Formula	Case	Functional	Remark	Bond distance R(O–Si) [Å]	d(O–Al_ads) [Å]
α-cristobalite SiO2(101) surface with 4.9 single silanol groups per nm²	surface O atom (bonded to Si, and to Al of the adsorbate; 0.3 Å below the adsorbate-free surface's top heavy atom) beside the adsorbed product of the step O-AlMe(OiPr)* + O3 → O-Al(OiPr)(OOOMe)* (earlier: AlMe2(OiPr) monomer binds at O-H and loses Me as CH4), coverage 0.61 per nm²	r2SCAN+rVV10	the product may have lower forms	1.60	1.71